Calculated properties

bare anatase TiO₂(101) slab, ordered monolayer of the carboxylic acid C12H25NO2 (R-COOH → RCOO* + H*, R = 11-aminoundecyl, H* on a surface anion), 2.58 molecules per nm², 1 per cell
functional: rev-vdW-DF2
remark: not checked against measurements
monolayer formation energy per molecule from the uncoated substrate and the vapor (negative values favorable): -2.14 eV
monolayer formation energy per unit area from the uncoated surface and the gas (negative if favourable): -5.5 eV/nm²

adsorbate-free monoclinic ZrO₂(001) surface, ordered monolayer of the thiol C10H5F17S (R-SH → RS* + H*, R = 1H,1H,2H,2H-perfluorodecyl, H* on a surface anion), 2.48 molecules per nm², 2 per cell
functional: optB88-vdW on rev-vdW-DF2 geometries
remark: not checked against measurements; the surface may rebuild to a lower form; includes a rearrangement of the surface
monolayer formation energy per molecule from the uncoated substrate and the vapor (negative values favorable): -2.70 eV

bare Ni(111), ordered monolayer of the alkyne C10H18 (R-C≡CH → RCC* + ½ H2, R = octyl), 5.5 molecules per nm², 2 per cell
functional: r2SCAN+rVV10 on rev-vdW-DF2 geometries
remark: not checked against measurements
monolayer formation energy per molecule from the uncoated substrate and the vapor (negative values favorable): -2.57 eV
surface work function prior to functionalisation: 5.02 eV